* free-standing (111) slab of monoclinic (P21/c) HfO2 with 6 cation layers, bare, doped with 2 Gd for Hf and 1 O vacancy per 49 Å² cell, dopants in the outermost cation layer: r2SCAN on r2SCAN+rVV10 geometries (remark: the same calculation in r2SCAN+rVV10 missed its lab check) ΔE_seg with respect to the film centre (negative favours segregation) -1.149 eV per Gd
* RuCp2 adsorbed on bare monoclinic ZrO2(001), coverage 0.93 per nm², intact: rev-vdW-DF2//r2SCAN+rVV10 (remark: not checked against measurements; the surface is metastable, as it has a lower form; a bond of the surface opens) adsorption energy, defined as E(adsorbate/surface) − E(surface) − E(free adsorbate) -0.94 eV
* pristine rutile SnO2(110) after adsorption of 7.0 HBr/nm², 1.29 nm² cell: r2SCAN+rVV10 (remark: a rebuilt layer, which a real surface needn't reach; sensitive to the slab's thickness) mean Bader charge (added Br held by hydrogen bonds alone) -0.60 e
* Ge diffusion along the [1-100] symmetric tilt boundary with a (11-22) boundary plane in hcp Ru: r²SCAN (remark: this method missed its lab check) substitutional germanium energy relative to the most stable germanium state there 0.00 eV, ΔE(Ge_Ru–V_Ru) vs. the lowest-energy Ge configuration there 1.86 eV
* HF on Ru/Si-terminated RuSi(110) (CsCl type) with 14.4 F/nm² precoverage, 0.97 nm² cell: r2SCAN+rVV10//rev-vdW-DF2 (remark: the same calculation in rev-vdW-DF2 missed its lab check on clean surfaces; the surface itself rearranges; the layer rearranges into a lower form than its reference; an adsorbed state may be short-lived; the layer has a lower arrangement that the search missed; the search may have missed a lower arrangement of the layer; may include a further rebuilding of the surface; the layer is metastable) energy of adsorption (negative = exothermic) -0.51 eV
* amorphous indium-gallium oxide (2:1 In:Ga), O atom (bonded to 2 In and 1 Ga; 3.13 Å from the defect) at interstitial H (charge -1; as a hydroxyl; nearest metals In at 2.6 Å, In at 2.6 Å, In at 2.6 Å, Ga at 2.8 Å and In at 2.9 Å): HSE06 on r2SCAN geometries (remark: such values missed their lab check; a learned potential made the glass; it may ionize in a larger cell; metals trap two of the electrons, and in HSE06 such forms are almost never as stable as charge +1) ¹⁷O quadrupolar coupling constant C_Q 5.02 MHz
* TaN (P-6m2), P migration by the interstitial mechanism, at rest P takes a site of N and pushes that atom out: PBEsol on rescaled r2SCAN geometries (remark: not checked against measurements; the small cell strains the interstitial, raising its energy; the small cell strains the saddle, raising its energy; a lower path may have been missed) migration barrier for 3D diffusion without ZPE correction 5.55 eV, activation energy for three-dimensional migration including r2SCAN zero-point energy 5.53 eV
* the first transition state in the aqueous cleavage of the Si-O bond of Si(C(CH3)3)(OH)2-OSiH3 (a cluster model of a low-k film or a silane's monolayer) by water (helped by H3PO4), 3 further explicit waters, etchant at 1 mol/L, associative path; at this point: Si-O forms and 2 H transfers: ωB97M-V/SMD//B3LYP-D4 Si(central)–O(leaving) Wiberg index 0.46, charge of the central Si in Knizia's intrinsic atomic orbital scheme 1.75 e, partial charge on the leaving oxygen from intrinsic atomic orbital analysis -0.89 e, Wiberg bond order (WBO) of the forming silicon–oxygen bond 0.32
* amorphous In-Ga oxide (In:Ga = 1:5), O atom (neighbours Ga at 1.87 Å (which has 4 O), Ga at 1.88 Å (4 O), Ga at 1.90 Å (4 O)), defect-free, quenched sample 3, rearranged to a lower form, 1 eV broadening, energy scale calibrated to ZnO's measured peak: r2SCAN with half a core hole (remark: not checked against measurements; a learned potential made the glass) O K-edge absorption cross section at the 1st of 2 peaks 1.29 Mb, O K-edge XAS intensity at the top of peak 2 of 2 (as a cross section) 1.45 Mb
* the gas-phase oxidative addition Ru(Me-amd)2(CO) + CH3CH2I → Ru(Me-amd)2(C2H5)I(CO), Me-amd: N,N'-dimethylacetamidinate: PBE0-D3(BJ)//ωB97X-D3(BJ) (remark: the same calculation in ωB97M-V missed its lab check on activation energies; backside and radical paths weren't searched) enthalpic barrier at 298 K from infinitely separated reactants along the singlet reaction path 51.8 kJ mol⁻¹
* zinc-blende GaAs (F-43m), interstitial Co, charge +1, spin 1, about Td symmetry, nucleus: Ga with 4 As at 2.45 to 2.47 Å, 4.71 Å from the atom with the most spin, mean of 12 alike: r2SCAN on HSE06 geometries Voronoi spin population of the atom 0.006 electrons
* diamond cubic silicon, complex of a substitutional Pt impurity and a substitutional S impurity, charge -1, spin 1/2, about Cs symmetry, nucleus: Si with 4 Si at 2.36 to 2.39 Å, 4.03 Å from the atom with the most spin, mean of 2 alike: DD-PBE0 on HSE06 geometries (remark: this charge is never the stable one; rough, as it's sensitive to the k-mesh; the isotropic part lacks core polarization) isotropic part of the ²⁹Si hyperfine tensor -11.0 MHz, silicon-29 dipolar hyperfine coupling constant (A∥ − A_iso)/2 -2.20 MHz
* single Bi adatom on bare CoSi2(111), ending in a Si-Co-Si trilayer: transition-state theory on rev-vdW-DF2 with r2SCAN+rVV10's prefactor (remark: the same calculation in r2SCAN+rVV10 missed its lab check on barriers) site-to-site jump frequency per path along the easiest direction at 25 °C 230 s⁻¹, site-to-site jump frequency per path along the easiest direction at 100 °C 22000 s⁻¹, site-to-site jump frequency per path along the easiest direction at 250 °C 3.9e+06 s⁻¹, site-to-site jump frequency per path along the easiest direction at 400 °C 6.9e+07 s⁻¹
* TiN(100) with 3 F substituted for each N at 2.8 per nm², from the bare surface, recoil ejection of TiF4 from the surface, kick along the outward normal to the group TiF4 as a whole with ligands that it shared with its neighbours, which has 1 Ti-N and 4 F-Ti bonds to the surface and whose Ti lies 0.20 Å below the highest atom, 0.71 nm² cell at 0 K, one trajectory after a recoil of 9.062 eV: r2SCAN molecular dynamics potential energy change at 15.37 fs 2.17 eV, potential energy change at 32.11 fs 3.51 eV, potential energy change at 51.76 fs 4.90 eV, potential energy change at 74.22 fs 5.35 eV, potential energy change at 96.67 fs 5.35 eV, potential energy change at 120.72 fs 4.79 eV
* the product complex of the gas-phase abstraction Co(tmeda)Cl2 + O → Co(CH3N(CH2)CH2CH2N(CH3)CH3)Cl2 + OH, quartet; tmeda: tetramethylethylenediamine: ωB97X-D3(BJ) entropy with respect to the infinitely separated reactants (298 K, 1 bar) -120.4 J/(mol K), Co–O bond length (additional bond between the reactants) 1.91 Å, Co-O Mayer bond order (extra bond between the reactants) 0.63, Hirshfeld fragment charge (first reactant) 0.42 e, net spin population (α − β) on the first reactant moiety 2.90
* N on O's site near the interface of SiO2 on the polar faces of Al0.25Ga0.75N, 5.6 Å into the amorphous SiO2 from interface 1, the metal face, (0001), of Al0.25Ga0.75N against SiO2, at a site bonded to 2 Si, Fermi level at the VBM of Al0.25Ga0.75N, against N2 molecules and O2 molecules: HSE (remark: one site in one model; not checked against measurements) ΔEf, charge state +1 4.63 eV, ΔEf, charge state 0 5.06 eV, ΔEf, charge state -1 7.60 eV
* elementary step HCHO* → CH2* + O* on Mo(110) precovered with 2.3 cyclopentadienyl groups per nm², 1.75 nm² cell: RPBE//rev-vdW-DF2 (remark: not checked against measurements) reaction energy relative to isolated adsorbed species, without coadsorbate interactions -1.44 eV
* low-quartz SiO2(0001) with 9.7 geminal silanols per square nanometre, in which 6.3 OH per square nanometre have been exchanged for F, one impact of a neutral 50 eV Ar atom, incident along the normal, on a line that passes 0.42 Å from F at the top and 1.70 Å from H 0.1 Å below the top, slab at 0 K: r2SCAN+rVV10 on r2SCAN geometries (remark: not checked against measurements; a longer run might end differently; one trajectory, not a mean) ΔE from the pre-impact slab and free projectile to the relaxed slab and everything that left it, at rest 0.29 eV
* gas-phase dissociative ionization e⁻ + InCl(NMe2) → InCl + NMe2⁺ (rearranged) + 2 e⁻: PBE0-D3(BJ)//ωB97X-D3(BJ) (remark: not checked against measurements) 0 K thermochemical threshold energy 6.41 eV
* Ni(CH2CHCH2)2* ⟶ Ni(CH2CHCH2)* + CH2CHCH2* on Al/Ni-terminated NiAl(110) with an H areal density of 10.7 atoms per nm², 0.94 nm² cell: optB88-vdW//rev-vdW-DF2 (remark: the same calculation in rev-vdW-DF2 missed its lab check on clean surfaces' barriers; the layer rearranges into a higher form than its reference, and a lower one may exist) Ea from the adsorbed reactant 0.00 eV, apparent activation barrier, referenced to the gas-phase reactant -0.93 eV, ΔΔE_TS (covered − clean, each vs. gas phase) 0.03 eV
* beta-gallium(III) oxide, Sr-on-Ga substitution, on the Ga site with 6 O neighbours at a mean 2.00 Å, net spin 1 μB at charge 0 and 0 μB at charge -1: HSE (remark: the same atoms are lower as another defect; such values missed their lab check) E_rel (q = 0, from the q = -1 geometry) 0.92 eV, dimensionless Huang–Rhys coupling constant S for the defect relaxing in charge state 0 from its charge -1 geometry 25, effective phonon energy ħΩ in charge state 0, along the 0/-1 configuration coordinate 30 meV, E_rel (q = -1, from the q = 0 geometry) 1.38 eV, dimensionless Huang–Rhys coupling constant S for the defect relaxing in charge state -1 from its charge 0 geometry 34, effective phonon energy ħΩ in charge state -1, along the 0/-1 configuration coordinate 36 meV
* SiH2SiH2 adsorbed on Si-terminated Mo3Si(110) precovered with 5.9 O per nm², 1.35 nm² cell: rev-vdW-DF2 (remark: an adsorbate has partly split) shortest bond from adsorbate Si to surface Si 2.32 Å, smallest bond length between Si of the adsorbate and Mo of the surface 2.48 Å, smallest bond length between H of the adsorbate and Mo of the surface 1.78 Å, max. Si-H bond length (adsorbate) 1.84 Å, adsorbate Si–Si bond length 2.72 Å
* bare β-Si3N4(10-10), etch step HBr(g) → Br (on 1 Si) + H (on 1 N) (HBr splitting its H-Br bond, starting over Si and N), 1.32 nm² cell: HSE06-D3(BJ)//r2SCAN+rVV10 (remark: not checked against measurements) energy change on adsorption of the intact reactant (negative if bound) -0.77 eV, product energy relative to the separated reactants -2.16 eV
* amorphous indium-gallium oxide (3:1 In:Ga), O atom (bonded to 2 In and 1 Ga; 2.92 Å from the defect) at an O vacancy (charge 0; the missing O was bonded to 4 In; nearest metals In at 1.8 Å, In at 2.0 Å, In at 2.4 Å, In at 2.6 Å and In at 3.3 Å): r²SCAN (remark: such values missed their lab check; a learned potential made the glass; it may ionize in a larger cell) ¹⁷O quadrupolar coupling constant C_Q 4.23 MHz, asymmetry parameter of the nuclear quadrupole interaction 0.76